DFT results

AlN (wurtzite), Lu content 16.7% of cation sites, (0001) film under +1% biaxial strain, one quasirandom Al<sub>40</sub>Lu<sub>8</sub>N<sub>48</sub> supercell, lowest of the unconstrained polarization-reversal paths found, 48 f.u. reversed | DFT-PBEsol (remark: not checked against measurements) | energy barrier to polarisation reversal, ΔE<sub>b</sub> 69.7 meV per formula unit
AlN (wurtzite), Y content 50% of cation sites, stress-free, single Al<sub>24</sub>Y<sub>24</sub>N<sub>48</sub> special quasirandom structure, lowest-barrier path found without constraints for polarization reversal in 48 formula units | DFT-r2SCAN (remark: not checked against measurements) | energy barrier to polarisation reversal, ΔE<sub>b</sub> 29.1 meV per formula unit
wurtzite-type AlN with Y substituting 25% of the cations in c-axis-oriented columns, stress-free Al<sub>36</sub>Y<sub>12</sub>N<sub>48</sub> supercell, coherent polarization reversal via the layered hexagonal structure | DFT (LDA) (remark: not checked against measurements) | energy barrier to polarisation reversal, ΔE<sub>b</sub> 263.4 meV per formula unit | energy of the polarization-reversed state with respect to the starting state, for a fixed dopant arrangement 0.0 meV per formula unit
AlN (wurtzite), Sc content 33.3% of all cation sites, Sc in alternate (0001) layers only, stress-free Al<sub>32</sub>Sc<sub>16</sub>N<sub>48</sub> supercell, coherent polarization reversal via the layered hexagonal structure | DFT-r2SCAN (remark: not checked against measurements) | energy barrier to polarisation reversal, ΔE<sub>b</sub> 116.4 meV per formula unit | energy of the polarization-reversed state with respect to the starting state, for a fixed dopant arrangement 0.0 meV per formula unit
wurtzite GaN doped with Zn on 18.8% of cation sites and charge-compensated by vacancies on 6.25% of the N sites, stress-free, single Ga<sub>39</sub>Zn<sub>9</sub>N<sub>45</sub> special quasirandom structure, lowest-barrier path found without constraints for polarization reversal in 48 formula units | DFT (LDA) (remark: not checked against measurements) | energy barrier to polarisation reversal, ΔE<sub>b</sub> 97.4 meV per formula unit
6.25 cat% Y-doped polar orthorhombic ZrO<sub>2</sub> (Pca21) with charge-compensating vacancies on 1.56% of the oxygen sites and dopants sequentially filling neighboring cation layers perpendicular to the c axis, zero stress, Zr<sub>30</sub>Y<sub>2</sub>O<sub>63</sub> supercell, homogeneous switching with the polar and spacer layers exchanging roles | DFT-PBEsol (remark: not checked against measurements) | energy barrier to polarisation reversal, ΔE<sub>b</sub> 29.9 meV per formula unit | energy of the polarization-reversed state with respect to the starting state, for a fixed dopant arrangement 14.6 meV per formula unit | P<sub>s</sub> = ΔP/2 along the c axis 46.3 μC/cm²
polar orthorhombic (Pca21) HfO2, (011) film at 0% biaxial strain, uniform polarization reversal with the polar and spacer layers swapping roles | DFT (LDA) (remark: not checked against measurements) | energy barrier to polarisation reversal, ΔE<sub>b</sub> 82.4 meV per formula unit | P<sub>s</sub> = ΔP/2 along the c axis 56.8 μC/cm²
polar orthorhombic HfO<sub>2</sub> containing Sn on 6.25% of cation sites and uncompensated V_O on 1.56% of O sites, stress-free, single Hf<sub>30</sub>Sn<sub>2</sub>O<sub>63</sub> special quasirandom structure, lowest-barrier path found without constraints for polarization reversal in 32 formula units | DFT-PBEsol (remark: not checked against measurements; the path passes a structure below both polar states; the saddle is unconfirmed; a path that begins at a vacancy wasn't tried) | energy barrier to polarisation reversal, ΔE<sub>b</sub> 63.9 meV per formula unit